Simulation summary

## Si0.5Ge0.5(100)-(2×1), with one H on each dimer atom, surface Si atom (bonded to 2 Ge, and to 2 F of the adsorbate; level with the adsorbate-free surface's top heavy atom) beside reacted F2 (split into 2 × F (on Si)), coverage 0.82 per nm²
r2SCAN+rVV10 results
remark: one random arrangement of the alloy; other products may be lower
d(Si–Ge): 2.37 Å
substrate–adsorbate bond distance d(Si–F): 1.60 Å